Simulation summary

- bare Co(0001), surface Co atom (bonded to 2 H and 9 Co; 0.1 Å above the adsorbate-free surface's top heavy atom) beside reacted H2Se (split into Se (on Co) and 2 × H (on Co)), coverage 1.19 per nm²: r2SCAN+rVV10 (remark: other products may be lower) d_min(Co–H) 1.75 Å, largest bonded Co–H distance 1.76 Å, smallest bond length d(Co–Co) 2.45 Å, upper end of the Co–Co bond-length range 2.48 Å